When an O dopant on a N site next to a P dopant on a Si site in β-Si3N4 [No. 176] (charge -1, spin 1/2, on the N site with 3 Si at a mean 1.73 Å, about C1 symmetry, nucleus: Si with 4 N at 1.72 to 1.74 Å, 2.58 Å from the atom with the most spin) is calculated with PBEsol on HSE06 geometries (remark: this charge is never the stable one), the local spin population from Voronoi analysis is 0.047 electrons.